1. CuIrSc$_{3}$ (Cmcm), 193Ir Mössbauer effect: DFT-r2SCAN quadrupole splitting (QS) at the Ir site 0.12 mm/s, principal EFG component V$_{zz}$ at the Ir site 0.77 ×10²¹ V/m², η$_{Q}$(Ir) 0.45
2. ThO$_{2}$(111) (fluorite structure)–Sb(0001) interface: r²SCAN+rVV10 (remark: this method failed a lab check: a work of adhesion's change between two substrates) contact angle 92 degrees
3. AlInAs$_{2}$(112) [zincblende (110)] on top of Y$_{3}$Al$_{5}$O$_{12}$(110): r²SCAN+rVV10 separation work 1.12 J/m^2, interface dipole potential 1.38 eV
4. Ni-Hf-Si glass (14 at.% Hf and 7 at.% Si, balance Ni): DFT-r2SCAN (remark: a learned potential made the glass; the density missed its lab check) mean coordination by solid-angle shells 12.170, mean bond length by solid-angle shells 2.557 Å
5. ordered Cs$_{0.25}$Na$_{0.75}$HgF$_{3}$ (Im$\bar{3}$): DFT-r2SCAN η$_{Q}$(Hg) 0.00, modulus of the mercury nuclear quadrupole coupling e²Qq/h 47.5 MHz, Hg NQR frequency ν$_{NQR}$ (highest line) 23.7 MHz
6. ordered Hf$_{0.5}$Ti$_{0.5}$O$_{2}$ (I4$_{1}$/a), Hf vacancy defect (v$_{\mathrm{Hf}}$): r²SCAN with HSE06 band edges (+/4-) thermodynamic transition level above the valence band edge 1.51 eV, (+/4-) thermodynamic transition level below the conduction band edge 3.45 eV
7. YPt2Si (Pnma): DFT-r2SCAN principal EFG component V$_{zz}$ at the Pt site -17.2 ×10²¹ V/m², η$_{Q}$(Pt) 0.41, η$_{Q}$(Si) 0.33
8. ordered MgSe$_{0.75}$S$_{0.25}$ (Pmn2$_{1}$): DFT-r2SCAN (remark: signs depend on the cell's orientation) SHG coefficient d$_{33}$ -0.62 pm/V